We ran r2SCAN meta-GGA on interstitial O near the interface of amorphous HfO2 on amorphous InGaZn4O7 (0.5 Å into the amorphous InGaZn4O7 from interface 1, bonded to 2 O at charge +2, bonded to 2 Hf + 1 Zn at charge -2) (remark: one site in one model; a metastable level in HSE06; the glass itself may hold the carrier; the defect moves or rebonds away from this site; the same calculation in HSE06 missed its lab check) and found that its thermodynamic transition level ε(0/-1) relative to the valence band maximum of amorphous InGaZn4O7 is 0.99 eV.